Q: What does a mean-field microkinetic model on RPBE//rev-vdW-DF2 (worse than guessing on published processes) give for the Rh(hfac)(CO)2/Al(CH3)3 thermal ALD process for Rh on Rh(100) (doses: 10 Pa for 2 s then 100 Pa for 10 s, with 5 s purges, hfac: hexafluoroacetylacetonate) (remark: this model missed its lab check; the model has no sink for the precursor's carbon, so any that stays limits growth; saturation is unsure, as dense layers rebuild the surface; no growth of Rh, with solid C favoured; that may be false, as this functional puts deposition too far uphill)?
A: The net Rh growth per cycle at 100 °C is 0.00 atoms/nm², the net Rh growth per cycle at 200 °C is 0.00 atoms/nm² and the net Rh growth per cycle at 300 °C is 0.00 atoms/nm².